Simulation summary

Within r2SCAN, CrNi6Sb (space group P4/mmm) is found to have a shear modulus μ of 87.0 GPa, a Young modulus of 227 GPa, a Poisson's ratio σ of 0.30, a theoretical density of 9.27 g/cm3, an inverse volume compressibility of 194 GPa and an elastic anisotropy (universal index) of 0.48. Bi1 Pd2 Se3 (space group P-3m1) was studied in r2SCAN, where its shear modulus μ equals 19.7 GPa, its Young modulus equals 53.0 GPa, its Poisson's ratio σ equals 0.35, its theoretical density equals 8.16 g/cm3, its inverse volume compressibility equals 57.5 GPa and its elastic anisotropy (universal index) equals 1.0. In3 Rb2 (space group I4/mmm) was studied in r2SCAN, where its shear modulus μ equals 12.3 GPa, its Young modulus equals 30.5 GPa, its Poisson's ratio σ equals 0.24, its theoretical density equals 4.49 g/cm3, its inverse volume compressibility equals 18.8 GPa and its elastic anisotropy (universal index) equals 1.2. Au1 F2 O6 S2 (space group P-1) was studied in r²SCAN+rVV10, where its shear modulus μ equals 7.4 GPa, its Young modulus equals 19.2 GPa, its Poisson's ratio σ equals 0.30, its theoretical density equals 4.22 g/cm3, its inverse volume compressibility equals 14.2 GPa and its elastic anisotropy (universal index) equals 7.7. Ag3 As1 Se4 (space group P-43m) was studied in r²SCAN+rVV10, where its shear modulus μ equals 9.4 GPa, its Young modulus equals 26.5 GPa, its Poisson's ratio σ equals 0.42, its theoretical density equals 5.77 g/cm3, its inverse volume compressibility equals 54.6 GPa and its elastic anisotropy (universal index) equals 1.6. Within r2SCAN, Pd4 Pt3 Sn1 (space group C2/m) is found to have a shear modulus μ of 53.5 GPa, a Young modulus of 148 GPa, a Poisson's ratio σ of 0.38, a theoretical density of 15.1 g/cm3, an inverse volume compressibility of 207 GPa and an elastic anisotropy (universal index) of 0.85. In the lab, Ag2HgI4 (I-4) shows a density of 5.93 g/cm³. tetragonal Ag₂HgI₄ was studied in r²SCAN+rVV10, where its shear modulus μ equals 5.4 GPa, its Young modulus equals 14.9 GPa, its Poisson's ratio σ equals 0.37, its theoretical density equals 6.03 g/cm3, its inverse volume compressibility equals 19.7 GPa and its elastic anisotropy (universal index) equals 1.5. Within r2SCAN, Cu1 S4 Y5 (space group C2/m) is found to have a shear modulus μ of 51.1 GPa, a Young modulus of 128 GPa, a Poisson's ratio σ of 0.25, a theoretical density of 4.89 g/cm3, an inverse volume compressibility of 85.9 GPa and an elastic anisotropy (universal index) of 0.80. Measurements on Ag1 O3 Ta1 (perovskite type) find a density of 9.244 g/cm³ (X-ray cell volume). Ag1 O3 Ta1 (space group R-3c) was studied in r2SCAN, where its shear modulus μ equals 81.4 GPa, its Young modulus equals 214 GPa, its Poisson's ratio σ equals 0.32, its theoretical density equals 9.23 g/cm3, its inverse volume compressibility equals 194 GPa and its elastic anisotropy (universal index) equals 0.54. Ge1 Ni5 Te2 (space group I4/mmm) was studied in r²SCAN+rVV10, where its shear modulus μ equals 38.6 GPa, its Young modulus equals 93.4 GPa, its Poisson's ratio σ equals 0.21, its theoretical density equals 8.10 g/cm3, its inverse volume compressibility equals 49.5 GPa and its elastic anisotropy (universal index) equals 0.87. Within r2SCAN, Al3 Ca1 Ge2 La2 Pt1 (space group Amm2) is found to have a shear modulus μ of 40.0 GPa, a Young modulus of 102 GPa, a Poisson's ratio σ of 0.27, a theoretical density of 6.21 g/cm3, an inverse volume compressibility of 73.2 GPa and an elastic anisotropy (universal index) of 2.7. K₄P₂O₆·4H₂O (space group Cc) was studied in r2SCAN, where its shear modulus μ equals 13.4 GPa, its Young modulus equals 35.6 GPa, its Poisson's ratio σ equals 0.33, its theoretical density equals 2.20 g/cm3, its inverse volume compressibility equals 33.8 GPa and its elastic anisotropy (universal index) equals 0.93.